DFT results

| formula | space group | system | functional | remark | result |
|---|---|---|---|---|---|
| CaIn2PbBr6 | R3 | +3% [0001] uniaxial strain, lateral dimensions fixed | SevenNet-0 (machine-learned potential) | - | energy relative to the unstrained cell 1.440 meV/atom; uniaxial stress, positive in tension 0.391 GPa |
| CrNbHfN3 | Imm2 | - | DFT (r2SCAN) | - | density of states within about 0.4 eV of the Fermi level 0.406 states/eV per atom; spin polarisation near the Fermi level 21.10 %; highest zone-centre vibration of the computed cell 644.0 cm⁻¹; largest spin moment on one atom 2.660 μB |
| BaCa2Br6 | P-31m | uniaxial [0001] strain of -1.2% | DD-RSH-CAM | - | theoretical smallest direct gap 7.581 eV |
| InAlGa2TeSe3 | Cm | (100) in-plane biaxial strain of +1.6% | B1WC | - | theoretical smallest direct gap 1.144 eV |
| SrPtSi3 | Fmm2 | - | HSEsol | - | theoretical band gap 0.0 eV |
| CdAs2 | I4122 | uniaxial [110] strain of -1.5% | DFT (LDA) | - | energy relative to the unstrained cell 1.130 meV/atom; uniaxial stress, positive in tension -0.995 GPa |
| AgAlSiSe4 | I-4 | - | vdW-DF3-opt1 | - | volume 24 Å³/atom |
| ZnPbSb2 | I-42d | - | r2SCAN+rVV10 | - | energy of formation 0.0 eV/atom |
| In2GaAlSb3As | P1 | -2% biaxial strain in the (001) plane | PBEsol+D3 | doubtful: the gap is so narrow that the bands may be crossed or inverted | theoretical band gap 0.1 eV |
| SrCdOSe | P63mc | - | MACE-MPA-0 (machine-learned potential) | - | shear modulus (Hill average) 20.86 GPa; Young's modulus (Hill average) 54.58 GPa; elastic constant C11 78.97 GPa; elastic constant C12 35.60 GPa; elastic constant C13 32.63 GPa; elastic constant C33 68.11 GPa |
| YNiHgGe2 | I-4m2 | - | DFT-PBEsol | - | elastic constant C33 160.7 GPa; elastic constant C44 24.06 GPa; Poisson's ratio (Hill average) 0.367; longitudinal speed of sound in a polycrystal 3.981 km/s; transverse speed of sound in a polycrystal 1.823 km/s; elastic Debye temperature 232.7 K |
| ZrTiGe | P4/nmm | - | HISS | - | theoretical band gap 0.0 eV |